DFT results

Calculations on the point defect Ca$_\text{Sr}$ in ordered Sr$_2$Sb$_{0.5}$As$_{0.5}$ (P4/mmm, No. 123) (1 in every 16 substituted) with r2SCAN+D3(BJ)+SOC yield a mean density of states in a window of roughly ±0.4 eV centred on E$_F$ of 0.459 states/eV per atom.

Calculations on a (110) film of yttrium disilicide (t ≈ 8 Å, outermost Y atoms replaced with La) with rev-vdW-DF2 yield a mean density of states in a window of roughly ±0.2 eV centred on E$_F$ of 0.423 states/eV per atom.

With DFT-LDA, we obtain for the point defect As$_\text{i}^{×}$ in In$_7$P$_3$As$_4$ (Imm2, No. 44) (supercell size: 28 atoms) a calculated E$_{LUMO}$ − E$_{HOMO}$ of 0.000 eV.

Calculations on the point defect V$_\text{As}^{×}$ (next to 2 B and 2 Ga) in Ga$_3$B$_2$As$_5$ (Imm2, No. 44) (50-atom supercell, referenced to the pure elements) with PET-OMat-S (machine-learned potential) yield a defect formation enthalpy ΔH$_f$ of 2.46 eV.

Calculations on a (010) film of Mn$_2$Ag$_2$AlS$_6$ (slab thickness of about 10 Å, surface indexed in the ordered cell) with r²SCAN yield a valence band maximum below the vacuum level of 5.49 eV.

Calculations on a (100) film of HfVGa (roughly 9 angstroms thick, using the ordered phase's crystallographic axes, outermost gallium atoms replaced by aluminum) with HSE yield a calculated bandgap of 0.00 eV.

Calculations on Au substituting for Nb in monoclinic AlNbO4 (C2/m) (1 in 6) with HSE yield a unit-cell parameter a of 12.11 angstrom, a b of 3.778 angstrom, a c-axis length of 6.417 angstrom, an avg. dopant–NN distance (6 neighbors) of 1.980 angstrom and a relative change in volume per atom of -0.012 %.

With vdW-DF3-opt2, we obtain for the Nb$_2$Ni$_3$Si (10$\bar{1}$0) surface (P6$_3$/mmc, No. 194) (4.2 Å thick film) (remark: doubtful: it includes the strain energy of another functional's geometry) a surface energy of 2.66 J/m^2.

Calculations on Sn substituting for P (next to 1 Al and 3 In) in In3AlP2Sb2 (Pm) (1 in 8) with DFT-LDA (remark: doubtful: it includes the strain energy of another functional's geometry) yield a substitution energy E$_{sub}$ of 1.27 eV.

Calculations on Ta substituting for Zr (next to 6 S) in Zr3S3Se2Te (P3m1) (1 in 12) with HSE06+D3(BJ) yield a mean density of states in a window of roughly ±0.4 eV centred on E$_F$ of 0.232 states/eV per atom.

With GGA-PBEsol, we obtain for the point defect Y$_\text{i}^{×}$ in Y$_2$ZnAl (Amm2, No. 38) (24-atom supercell, referenced to the pure elements) a defect formation enthalpy ΔH$_f$ of 1.77 eV.

With DD-r2SCANH, we obtain for the point defect Sn$_\text{As}$ in AsOF (Pna2$_1$, No. 33) (1 in every 8 substituted) (remark: doubtful) a calculated max. energy gap near E$_F$ of 4.115 eV.

With BEEF-vdW, we obtain for Mn substituting for In in zinc-blende InAs (F-43m) (6.25% Mn) (remark: doubtful: the moment doesn't fit the electron count, so bands are partly filled on this k-mesh) a total spin moment m$_s$ of the cell of 3.754 Bohr magnetons and a highest spin moment of any atom of 3.851 Bohr magnetons.

With HSE, we obtain for the point defect Ge$_\text{Si}$ in Pd$_{13}$Si$_2$ (P$\bar{1}$, No. 2) (1 in every 4 substituted) a substitution energy E$_{sub}$ of 0.62 eV.

Calculations on MgHgZn$_6$S$_4$Te$_4$ (Pm, No. 6) with GGA-PBEsol yield a V/N of 24.6 A^3/atom.

With r2SCAN+rVV10, we obtain for the barium cobaltate (100) surface (Cmcm, No. 63) (8.5 Å thick film) a WF of 4.83 eV.